At the DFT-HSE06 level, Mg2LaYZn4In2 (No. 21) shows a bulk modulus of 61 GPa.

According to MACE-MPA-0 (machine-learned potential), Ba3Mg3Pd3ZnCd2 (Cm) has a bulk modulus of 31 GPa.

At the SevenNet-l3i5 (machine-learned potential) level, Lu2Sc2N2O3 (Cm) shows a bulk modulus of 122 GPa.

According to PET-OMAD-S (machine-learned potential), Nb2V3Zn (Amm2) has a bulk modulus of 155 GPa.

At the PET-OMat-S (machine-learned potential) level, Co3IrNi (No. 8) shows a bulk modulus of 140 GPa.

At the PET-OMAD-S (machine-learned potential) level, Si2Se3S (C2) shows a bulk modulus of 22 GPa.

According to DFT-PBEsol, SnSiS2Se2 (No. 5) has a bulk modulus of 18 GPa.

According to DFT-PBEsol, Ti6Ga2O (No. 225) has a bulk modulus of 149 GPa.